CCCC* dissociation to 2 C2* on Mo(110) / harmonic transition-state theory on optB88-vdW//rev-vdW-DF2 (remark: the same calculation in rev-vdW-DF2 missed its lab check on barriers) / log10 of the forward rate constant in s⁻¹ (200 °C): 7.5 / log10 of the forward rate constant in s⁻¹ (300 °C): 8.5 / log10 of the forward rate constant in s⁻¹ (400 °C): 9.1 / log10 of the backward rate constant in s⁻¹ (300 °C, per site at unit coverages): -0.3
the reaction ring-C5* → CCCCC* on Ru(10-15), ring-C5: a ring of bare carbon atoms / harmonic transition-state theory on optB88-vdW//rev-vdW-DF2 (remark: the same calculation in rev-vdW-DF2 missed its lab check on barriers) / log10 of the forward rate constant in s⁻¹ (200 °C): 11.6 / log10 of the forward rate constant in s⁻¹ (300 °C): 11.9 / log10 of the forward rate constant in s⁻¹ (400 °C): 12.1 / log10 of the backward rate constant in s⁻¹ (300 °C): -4.5
RhO(acac)* → Rh(acac)* + O* on the Rh(111) surface, acac: acetylacetonate / harmonic transition-state theory on rev-vdW-DF2 (remark: this method missed its lab check on barriers) / log10 of the forward rate constant in s⁻¹ (200 °C): 7.8 / log10 of the forward rate constant in s⁻¹ (300 °C): 8.8 / log10 of the forward rate constant in s⁻¹ (400 °C): 9.4 / log10 of the backward rate constant in s⁻¹ (300 °C, per site at unit coverages): 10.7